Calculated properties

| Crystal | Space group | Functional | Electron effective mass [electron masses] |
|---|---|---|---|
| ClGa2PS | No. 31 | r2SCAN+D4 | 0.47 |
| Se2Si | No. 33 | r2SCAN+rVV10 | 0.78 |
| scheelite-type AsBiO4 | - | DFT-r2SCAN | 0.59 |
| GeI2Te3 | No. 164 | r2SCAN+D4 | 0.21 |
| Mo2Te6W | No. 160 | DFT-r2SCAN | 0.50 |
| CaSnSr | No. 62 | DFT-r2SCAN | 0.26 |
| AsPSe6Zn2 | No. 157 | DFT-r2SCAN | 0.41 |
| GeP2 | No. 121 | r2SCAN+rVV10 | 0.42 |